First-principles data

Formula	Symmetry	Case	Method	Remark	Result
Mg3Pd	P63/mmc	r2SCAN structure	PBEsol	-	ballistic conductance per unit area across the (0001) plane 0.793 ×10¹⁵ S/m²; ballistic conductance per unit area across the (10-10) plane 0.744 ×10¹⁵ S/m²; ballistic conductance per unit area across the (11-20) plane 0.725 ×10¹⁵ S/m²; ballistic conductance per unit area across the (10-11) plane 0.778 ×10¹⁵ S/m²
D019 Al3Y	-	-	HSE06	not checked against measurements	ballistic conductance per unit area across the (0001) plane 0.572 ×10¹⁵ S/m²; ballistic conductance per unit area across the (10-10) plane 0.311 ×10¹⁵ S/m²; ballistic conductance per unit area across the (11-20) plane 0.319 ×10¹⁵ S/m²; ballistic conductance per unit area across the (10-11) plane 0.489 ×10¹⁵ S/m²; orientation-averaged ballistic conductance per unit area 0.420 ×10¹⁵ S/m²